Computed values

At the PBEsol level, the band of the C-C stretch of CH bonded to two C and Ir (mixed with the scissor of CH2 bonded to two C; bend of CH bonded to two C and Ir; one mode per cell) at the reacting site after the step O-H* + Ir(MeCp)(chd) → O-Ir(chd)* + MeCpH (chd = 1,3-cyclohexadiene) on α-cristobalite SiO2(101) with 4.9 single silanols per nm² (1.6 nm² cell) (remark: such values missed their lab check in r2SCAN+rVV10; the product may have lower forms) shows a harmonic wavenumber of 1405 cm-1.

At the PBEsol level, the band of the bend of OH bonded to two Hf (the highest in wavenumber of 4 such; one mode per cell) at the reacting site after the step O-H* + MoO2Cl2 → O-MoO2Cl* + HCl on amorphous HfO2 with a surface OH density of 6.7 nm⁻² (1.2 nm² cell) (remark: such values missed their lab check in r2SCAN+rVV10; one small patch, and a learned potential made the glass; the product may have lower forms) shows a harmonic wavenumber of 924 cm-1.